Simulation summary

When the point defect V_O× in bismuth tantalate (BiTaO4) (space group No. 52) is calculated with r2SCAN0, the vacancy-induced Δμ_tot is 0.00 μB.
We ran DFT-r2SCAN on Ca2Nd2NiMnO8 (space group Cmme) and found that its volume per atom is 12.3 Å^3/atom.
We ran DFT-r2SCAN on the (001) surface of Mg15CrS16 (space group I4/mmm) and found that its specific surface energy is 0.48 J/m2.
When the (112) surface of MnFePd6 (space group No. 123) is calculated with DFT-r2SCAN, the E_ads(H) from r2SCAN is -0.52 eV, the CO adsorption energy (r2SCAN) is -1.615 eV and the ΔE(H*) − ΔE(CO*) computed with r2SCAN is 1.09 eV.
We ran DFT-r2SCAN on inverse perovskite Ti3InN and found that its shear modulus is 68 GPa and its Young's modulus E is 179 GPa.
When Nb3Sb5O15 (space group No. 30) is calculated with r2SCAN+rVV10, the formation enthalpy is -2.10 eV per atom.
We ran DFT-r2SCAN on Sr2YFe3O8 (space group No. 123) and found that its shear modulus is 72 GPa and its Young's modulus E is 185 GPa.
When the (100) surface of Sc2Ni2Sn (space group No. 127) (spin-paired calculation) is calculated with DFT-r2SCAN, the work function is 3.32 eV.
When Cd2TeSe (space group I-42d) is calculated with r2SCAN+rVV10, the magnetic moment per atom is 0.00 μB per atom.
When SrGe7N10 (space group Pc) is calculated with DFT-r2SCAN, the volume per atom is 13.9 Å^3/atom.
We ran DFT-PBEsol on the (31-1) surface of Ni5B2 (space group No. 15) (spin-paired calculation) and found that its specific surface energy is 2.84 J/m2.
When scheelite-type zirconium germanate is calculated with PBE0, the formation enthalpy is -2.68 eV per atom.